Q: What does r2SCAN ΔSCF give for a Zn atom (neighbours O at 1.91, 1.99, 2.00 and 2.03 Å; nearest metal Zn at 2.76 Å; 2.0 Å from the defect) at an O vacancy (charge +2; the missing O was bonded to 2 In, 1 Ga and 1 Zn; nearest metals Zn at 2.0 Å, In at 2.3 Å, In at 2.4 Å, Ga at 2.5 Å and Ga at 2.7 Å) in non-crystalline In–Ga–Zn oxide with [In]:[Ga]:[Zn] = 4:2:3 (remark: not checked against measurements; a learned potential made the glass; without the cell's charged background, about 0.2 eV higher per unit of positive charge)?
A: The core-level Zn 2p binding-energy shift (relative to its element's mean in the defect-free film) is 0.46 eV.

Q: What does HSE06 ΔSCF on r2SCAN geometries give for a Zn atom (neighbours O at 1.91, 1.95 and 2.01 Å; H at 1.66 Å; nearest metal Ga at 2.76 Å; 1.5 Å from the defect) at an O vacancy holding one H (charge +1; as H on metal; the missing O was bonded to 1 Ga and 3 Zn; nearest metals Zn at 1.5 Å, Zn at 2.1 Å, Zn at 2.1 Å, Ga at 2.4 Å and Zn at 3.4 Å) in a-Ga-Zn-O (cation ratio Ga:Zn = 1:5) (remark: not checked against measurements; a learned potential made the glass; without the cell's charged background, about 0.2 eV higher per unit of positive charge)?
A: The core-level Zn 2p binding-energy shift (relative to its element's mean in the defect-free film) is 0.71 eV.

Q: What does HSE06 ΔSCF on r2SCAN geometries give for a Zn atom (neighbours O at 1.88, 1.92, 1.98 and 2.11 Å; nearest metal Zn at 3.00 Å) in a-InGaZnO₄ (cooling rate 270 K/ps) (defect-free, melt-quenched sample 7) (remark: not checked against measurements; a learned potential made the glass)?
A: The core-level Zn 2p binding-energy shift (relative to its element's mean in the defect-free film) is 0.01 eV.

Q: What does r2SCAN ΔSCF give for Zn on Si's site next to interstitial H in diamond cubic Si (space group Fd-3m) (charge -1, atom: Zn with 1 H at 1.72 Å and 3 Si at 2.31 to 2.34 Å, part of the defect) (remark: such values missed their lab check, which had only other elements; one k-point can split like atoms by about 0.3 eV)?
A: The core-level Zn 2p binding-energy shift (relative to Zn on Si's site at charge -2) is 0.77 eV, the initial-state part of the Zn 2p shift (relative to Zn on Si's site at charge -2) is 0.51 eV and the final-state (screening) part of the Zn 2p shift (relative to Zn on Si's site at charge -2) is 0.26 eV.

Task: estimate the r2SCAN ΔSCF result for a Zn atom (neighbours O at 1.94, 1.97, 2.07 and 2.42 Å; H at 1.64 Å; nearest metal Zn at 2.93 Å; 1.64 Å from the defect) at an O vacancy holding one H (charge +1; as H on metal; the missing O was bonded to 1 In and 3 Zn; nearest metals Zn at 1.8 Å, In at 2.1 Å, Zn at 2.4 Å, Zn at 2.4 Å and In at 3.6 Å) in non-crystalline In–Ga–Zn oxide with [In]:[Ga]:[Zn] = 5:1:6 (remark: not checked against measurements; a learned potential made the glass; without the cell's charged background, about 0.2 eV higher per unit of positive charge).
Answer: core-level Zn 2p binding-energy shift (relative to its element's mean in the defect-free film) 0.07 eV

Task: estimate the HSE06 ΔSCF on r2SCAN geometries result for a Zn atom (neighbours O at 1.92, 2.01 and 2.01 Å; H at 1.66 Å; nearest metal Zn at 2.57 Å; 1.66 Å from the defect) at interstitial H (charge -1; as H on metal; nearest metals Zn at 1.7 Å, Zn at 1.8 Å, Zn at 2.4 Å, Zn at 2.6 Å and Zn at 2.6 Å) in non-crystalline In–Ga–Zn oxide with [In]:[Ga]:[Zn] = 1:1:4 (remark: not checked against measurements; a learned potential made the glass; usually not the lowest form at this charge; without the cell's charged background, about 0.2 eV higher per unit of positive charge).
Answer: core-level Zn 2p binding-energy shift (relative to its element's mean in the defect-free film) 0.20 eV

Q: What does HSE06 ΔSCF on r2SCAN geometries give for a Zn atom (neighbours O at 1.90, 1.92, 1.93 and 2.14 Å; nearest metal Zn at 2.84 Å; 2.73 Å from the defect) at interstitial H (charge +1; as a hydroxyl; nearest metals Ga at 2.5 Å, Zn at 2.7 Å, In at 2.8 Å, Ga at 3.4 Å and Ga at 3.4 Å) in amorphous In-Ga-Zn oxide (In:Ga:Zn = 1:3:2) (remark: not checked against measurements; a learned potential made the glass; without the cell's charged background, about 0.2 eV higher per unit of positive charge)?
A: The core-level Zn 2p binding-energy shift (relative to its element's mean in the defect-free film) is 0.28 eV.

Task: estimate the HSE06 ΔSCF on r2SCAN geometries result for a Zn atom (neighbours O at 1.92, 1.93 and 2.02 Å; H at 1.60 Å; nearest metal Zn at 2.64 Å; 1.6 Å from the defect) at an O vacancy holding two H (charge +2; as one H on metal and a hydroxyl; the missing O was bonded to 2 In and 2 Zn; nearest metals Zn at 1.8 Å, Zn at 2.3 Å, In at 2.5 Å, In at 2.6 Å and Zn at 2.8 Å) in a-In-Zn-O (cation ratio In:Zn = 1:3) (remark: not checked against measurements; a learned potential made the glass; without the cell's charged background, about 0.2 eV higher per unit of positive charge).
Answer: core-level Zn 2p binding-energy shift (relative to its element's mean in the defect-free film) 0.32 eV

Q: What does LAK ΔSCF on r2SCAN geometries give for a Zn atom (neighbours O at 1.86, 1.91, 1.98 and 2.11 Å; nearest metal Zn at 2.72 Å) in non-crystalline In–Ga–Zn oxide with [In]:[Ga]:[Zn] = 2:1:1 (defect-free, melt-quenched sample 3) (remark: not checked against measurements; a learned potential made the glass)?
A: The core-level Zn 2p binding-energy shift (relative to its element's mean in the defect-free film) is 0.02 eV.

Task: estimate the PBEsol ΔSCF on r2SCAN geometries result for an Ag–Zn defect pair (Ag(Zn)–Znᵢ) in wurtzite zinc oxide (space group P6₃mc, No. 186) (charge +1, atom: Zn with 4 O at 1.88 to 2.07 Å, 1 Ag at 2.40 Å and 3 Zn at 2.61 to 2.70 Å, part of the defect) (remark: such values missed their lab check, which had only other elements).
Answer: core-level Zn 2p binding-energy shift (relative to the perfect crystal) 1.03 eV

Task: estimate the HSE06 ΔSCF on r2SCAN geometries result for the metal atom (of those within 4 Å) whose 1s level changes most at an O vacancy (charge +2) in non-crystalline In–Ga–Zn oxide with [In]:[Ga]:[Zn] = 1:3:6 (remark: not checked against measurements; a learned potential made the glass; without the cell's charged background, about 0.2 eV higher per unit of positive charge; some sites aren't minima in HSE06; some sites include a lasting rearrangement of the glass).
Answer: core-level Zn 2p binding-energy shift (relative to its element's mean in the defect-free film, mean over 12 sites where that is Zn) 0.55 eV, core-level Zn 2p binding-energy shift (relative to its element's mean in the defect-free film, lowest of 12 sites where that is Zn) -0.56 eV, core-level Zn 2p binding-energy shift (relative to its element's mean in the defect-free film, highest of 12 sites where that is Zn) 1.23 eV, core-level Zn 2p binding-energy shift (relative to its element's mean in the defect-free film, mean over the 9 sites where it's bonded to 3 O) 0.74 eV and core-level Zn 2p binding-energy shift (relative to its element's mean in the defect-free film, mean over the 3 sites where it's bonded to 4 O) -0.02 eV

Task: estimate the r2SCAN ΔSCF result for a Zn atom (neighbours O at 1.82, 1.84 and 1.99 Å; nearest metal Ga at 2.78 Å; 2.66 Å from the defect) at an O vacancy (charge +2; the missing O was bonded to 1 Ga and 2 Zn; nearest metals Zn at 2.4 Å, Ga at 2.5 Å, Zn at 2.7 Å, Zn at 3.0 Å and Zn at 3.4 Å) in non-crystalline In–Ga–Zn oxide with [In]:[Ga]:[Zn] = 5:1:3 (remark: not checked against measurements; a learned potential made the glass; includes a lasting rearrangement of the glass; without the cell's charged background, about 0.2 eV higher per unit of positive charge).
Answer: core-level Zn 2p binding-energy shift (relative to its element's mean in the defect-free film) 0.80 eV